| Crystal | Symmetry | Case | Theory | Strain normal to the (0001) plane [%] |
|---|---|---|---|---|
| ordered EuGa0.5Al1.5 | No. 166 | -0.75% biaxial strain in the (0001) plane | DFT (PBEsol) | 0.387 |